Simulation summary

tetragonal LaSi<sub>2</sub> [I4<sub>1</sub>/amd, #141], La vacancy / RPBE + dilute-defect thermodynamics with r2SCAN vibrations (remark: the same calculation in r2SCAN missed its lab check on diffusion in compounds) / base-10 logarithm of the equilibrium number of defects per lattice site at 400 °C in the stoichiometric compound: -5.9 / log10 c<sub>eq</sub> (per lattice site) at 400 °C, La-rich by 0.2 at.%: -12.5 / log10 c<sub>eq</sub> (per lattice site) at 400 °C, Si-rich by 0.2 at.%: -2.7
reaction Me-amd* + HI* → HMe-amd* + I* on Ir(111), HMe-amd: N,N'-dimethylacetamidine, Me-amd: N,N'-dimethylacetamidinate / optB88-vdW//rev-vdW-DF2 (remark: the same calculation in rev-vdW-DF2 missed its lab check) / activation energy E<sub>a</sub> (reference: reactants adsorbed separately): 0.23 eV